DFT results

ωB97X-D3(BJ) run on ligand exchange Hf(N(CH3)2)4 + BCl3 → Hf(N(CH3)2)3Cl + BCl2N(CH3)2 in the gas phase finished: d(Hf-N) for the reacting bond of reactant 1 = 2.05 Å, Mayer bond order (MBO) of the reactive Hf–N bond in the first reactant = 1.04, Hirshfeld charge of Hf in the first reactant = 0.70 e, second reactant's reacting B–Cl bond length = 1.74 Å, second-reactant Mayer bond order for the B–Cl bond that undergoes reaction = 1.33, net atomic charge of B in the second reactant from Hirshfeld analysis = 0.16 e